Calculated properties

crystal & symmetry & method & remark & ΔE_mix vs. Pm-3m SrTiO3 and Pm-3m BaTiO3 [meV/atom] \\
\hline
cubic ordered Ba0.5Sr0.5TiO3 & No. 225 & PBE+U & doubtful: the cell and its end members may not have kept one structure & 6.868 \\